First-principles data

At the DFT-PBEsol level, the (111) cubic Ni$_{3}$Rh surface (space group Pm$\bar{3}$m) (6.2 Å film) shows a DOS within ~0.2 eV of E$_{F}$ of 1.688 states/eV per atom, a spin polarization ratio near the Fermi energy of -56.55 %, a max. atomic spin moment m$_{s}$ of 0.864 μB, a spin-orbit-induced magnetic anisotropy energy (positive for an easy axis) of 0.066 meV per atom, a magnetocrystalline anisotropy constant times film thickness, K·t (positive for an easy axis) of 0.580 mJ/m² and an element-resolved orbital moment for the most magnetic element of 0.046 μB. According to PET-OMat-S (machine-learned potential), a neutral Fe vacancy (site 2 of 4) in Fe13Ir3 (space group P4/mmm) (32-atom cell, Ir-rich) has a formation energy of 1.95 eV. According to DFT-r2SCAN, a Sb dopant on a Cu site (Sb$_{Cu}$) in cubic Cu$_{3}$O$_{4}$Sr (space group Pm$\bar{3}$n) (1 in 12) (remark: doubtful) has a ΔE$_{sub}$ of -0.33 eV. At the DFT-HSE06 level, an Ag dopant on a Pt site (Ag$_{Pt}$) in trigonal PtRh$_{2}$ (space group P$\bar{3}$m1) (1 in 9) shows a DOS within ~0.4 eV of E$_{F}$ of 0.998 states/eV per atom. At the SevenNet-0 (machine-learned potential) level, Sc4PdZnGa2 (space group R-3m) (remark: without LO-TO splitting) shows an ω$_{max}$(Γ) of 168 cm^-1. At the DFT-PBEsol level, YbRu2Ge2 (space group I4/mmm) (remark: doubtful: the average over energy may be far from the value at the Fermi level itself, and can even change the other way) shows a DOS within ~0.2 eV of E$_{F}$ of 2.567 states/eV per atom. At the DFT-HSE06 level, tetragonal Cr$_{4}$CuInSe$_{8}$ (space group I$\bar{4}$m2) shows a max. atomic spin moment m$_{s}$ of 3.093 μB. At the DFT-r2SCAN level, the (11$\bar{2}$0) rhombohedral AlLa$_{2}$Pt surface (space group R3m) (6.8 Å film) shows a surface energy γ of 1.08 J/m2. At the DFT-PBEsol level, monoclinic Al$_{4}$GeNiRu$_{4}$ (space group Cm) shows a DOS within ~0.4 eV of E$_{F}$ of 0.329 states/eV per atom, an ω$_{max}$(Γ) of the simulation cell of 367.6 cm^-1 and a formation energy referenced to the C2/m phases of Ru$_{4}$NiGe$_{5}$ and Ru$_{4}$NiAl$_{5}$ of -54.04 meV per atom. At the WC level, the (11$\bar{2}$0) trigonal AlAu$_{6}$La$_{2}$ surface (space group P$\bar{3}$m1) (9.4 Å film) shows a DOS within ~0.2 eV of E$_{F}$ of 0.451 states/eV per atom. According to DFT-HSE06, the (100) tetragonal CaGe$_{2}$NiRu surface (space group I$\bar{4}$m2) (8.0 Å film) has an E$_{vac}$ − E$_{F}$ of 4.13 eV. According to AM05, rhombohedral BaMgPdSr (space group R3m) has a lowest Γ-point phonon frequency excluding acoustic modes (imaginary reported as negative) of 55.44 cm^-1. At the DFT-PBEsol level, Hf substituting for Np in NpP (space group Fm-3m) (1 in 16) shows a unit-cell edge length a of 5.494 Å, a ⟨d$_{NN}$⟩ (dopant site, 6-fold coordination) of 2.685 Å and a volumetric strain based on volume per atom of -1.470 %. According to r²SCAN+rVV10, a Mn dopant on a Hf site (Mn$_{Hf}$) in scheelite-type GeHfO$_{4}$ (1 in 4) has a cell spin magnetic moment of 3 μB and a max. atomic spin moment m$_{s}$ of 2.792 μB. According to DFT-PBEsol, a neutral Pt vacancy defect (Vac$_{Pt}$) in tetragonal Al$_{4}$Ir$_{3}$Pt (space group P4/mmm) (32-atom cell, from the pure elements) has a formation energy of 1.79 eV. At the r²SCAN+SOC level, a neutral Zr vacancy (next to 12 Zr) in Zr6AuAg (space group I4/mmm) (32-atom cell) shows a DOS within ~0.4 eV of E$_{F}$ of 0.933 states/eV per atom. According to DFT-PBEsol, orthorhombic Pt$_{4}$Si$_{4}$Ti$_{3}$ (space group Immm) has an incompressibility of 203 GPa. At the r²SCAN+D3(BJ) level, a neutral Al vacancy defect (Vac$_{Al}$) in orthorhombic Al$_{2}$InNP$_{2}$ (space group Imm2) (30-atom cell, from the pure elements) (remark: doubtful: it includes the strain energy of another functional's geometry) shows a formation energy of 6.31 eV. At the N12-SX level, a thin (010)-oriented layer of CdFHO (about 11 Å thick (on the ordered crystal's own axes), with Br for the outermost F) shows a VBM depth below vacuum of 7.02 eV. At the PET-OMat-S (machine-learned potential) level, the (100) trirutile O$_{6}$Ta$_{2}$V surface (7.1 Å film) (remark: not the ground state) shows a surface energy γ of 1.08 J/m2. According to DFT-r2SCAN, a neutral Rh-on-Ge antisite (Rh$_{Ge}$) (site 1 of 2) in tetragonal ordered Ba$_{0.5}$Ca$_{0.5}$RhGe (space group P4mm) (24-atom cell) has a DOS within ~0.4 eV of E$_{F}$ of 0.491 states/eV per atom. At the HISS level, the (010) orthorhombic Pd$_{5}$Rh surface (space group Cmmm) (11.6 Å film) shows an E$_{vac}$ − E$_{F}$ of 5.05 eV. According to r²SCAN+D3(BJ), a Sn dopant on a Bi site (Sn$_{Bi}$) in trigonal BiSb$_{5}$Te$_{9}$ (space group P3m1) (1 in 4) has a ΔE$_{sub}$ of 0.15 eV. At the PET-MAD-S 1.6 (machine-learned potential) level, a neutral Se vacancy defect (Vac$_{Se}$) (site 4 of 4) in monoclinic MgPbSe$_{6}$Sn$_{4}$ (space group P2/m) (24-atom cell, from the pure elements) shows a formation energy of 2.08 eV. At the SCAN level, ZrNbW4 (space group F-43m) shows a DOS within ~0.4 eV of E$_{F}$ of 0.562 states/eV per atom. According to optPBE-vdW, the (100) monoclinic IrSi surface (space group P2$_{1}$/c) (12.6 Å film) has a surface energy γ of 1.69 J/m2. According to r²SCAN+D3(BJ), hexagonal Se$_{2}$SnZn (space group P6$_{3}$mc) has a mean atomic volume of 27.4 A^3/atom. At the DFT-HSE06 level, a nanosheet of MnO$_{8}$Pt$_{3}$ shows a conduction band minimum below the vacuum level of 5.72 eV. At the DFT-HSE06 level, Rb2TeBr3ClI2 (space group Cm) (remark: doubtful) shows an average electron effective mass of 0.61 m0. At the DFT-r2SCAN level, hexagonal InN$_{2}$Ti$_{4}$Zn (space group P$\bar{6}$m2) shows a DOS within ~0.4 eV of E$_{F}$ of 0.446 states/eV per atom. At the DFT-PBEsol level, a Sn dopant on a Cd site (Sn$_{Cd}$) in B2 CdYb (1 in 16) shows a DOS within ~0.4 eV of E$_{F}$ of 5.454 states/eV per atom. According to DFT-PBEsol, monoclinic In$_{4}$PdSr (space group P2$_{1}$/m) (remark: doubtful: it relaxed to a cell whose proportions differ from the given one's by over 8%) has a mean atomic volume of 24.0 A^3/atom.